Calculated properties

Formula  System  Functional  Total spin population on the B atoms [electrons]  Total spin population on the Mg atoms [electrons]  Total spin population on the N atoms [electrons]
hexagonal boron nitride  Mg_B, defect charge +1, spin quantum number S = 1, quasi-C3v symmetry, lattice fixed at experiment  PBEsol on HSE06 geometries  0.09  0.01  1.90